Simulation summary

Task: estimate the r²SCAN+rVV10 result for the band of the C-C stretch of CH bonded to two C and Ru (the lower in wavenumber of 2 such; one mode per cell) at the reacting site after the step RuCp2 → Ru(C5H5)* + C5H5* on Ir(111), with a quarter layer of O in fcc hollows (2×2) (1.0 nm² cell) (remark: such values missed their lab check in r2SCAN+rVV10; the product may have lower forms).
Answer: vibrational frequency in the harmonic approximation 1126 cm-1 and vibrational wavenumber in the harmonic approximation with hydrogen exchanged for deuterium 1069 cm-1

Q: What does PBEsol on HSE06 geometries give for a vanadium-on-Si substitution in orthorhombic Si2N2O (disilicon dinitride oxide) (Cmc21) (charge -1, spin 1, about C1 symmetry, nucleus: Si with 1 O at 1.63 Å and 3 N at 1.67 to 1.74 Å, 3.0 Å from the atom with the most spin)?
A: The atomic spin population (Voronoi partitioning) is 0.012 electrons.

Task: estimate the HSE06 ΔSCF on r²SCAN+rVV10 geometries result for a C atom (bonded to O and 2 C) of intact adsorbed acetylacetone (enol) on clean (10-10) surface of GaN (adsorbed at an areal density of 1.01/nm²) (remark: not checked against measurements; at best metastable, as a reacted form is lower; less sure, as electrons probably drifted into a level that the hole pulls down).
Answer: shift in carbon 1s binding energy from that of carbon bonded to O and 2 C in gaseous acetylacetone at heavy-atom distances of 1.25, 1.43 and 1.50 Å -0.96 eV

Q: What does r2SCAN give for interstitial W in amorphous LaAlO3 (charge state +1, averaged over the lowest-energy site in each cell) (remark: this method missed its lab check; a learned potential made the glass)?
A: The nearest-neighbor distance of W is 1.98 Å.